Calculated properties

| Crystal | Symmetry | Theory | Remark | Formation energy [eV per atom] | experimental value |
|---|---|---|---|---|---|
| IrNaCs₂F₆ | Fm-3m | WC | doubtful: it includes the strain energy of another functional's geometry | -2.3 | - |
| VP | Cmcm | TM | - | -0.7 | VP (P63/mmc): formation enthalpy = -255.2 kJ/mol (298 K, relative to red phosphorus) |
| ZnCsSbBrCl₅ | P1 | LDA | doubtful: it includes the strain energy of another functional's geometry | -1.3 | - |
| CdPdSr | P-6m2 | BLYP | - | -0.7 | - |
| YNi4Ga | Cmmm | PBEsol | - | -0.5 | - |
| SrBaGe₄As₄ | P2/m | HSE06 | doubtful: it includes the strain energy of another functional's geometry | -0.4 | - |
| Ta2HfW3 | Cmmm | MACE-MPA-0 (machine-learned potential) | - | 0.0 | - |
| Al₂Pt₂RuCoTi₂ | C222 | r²SCAN | - | -0.9 | - |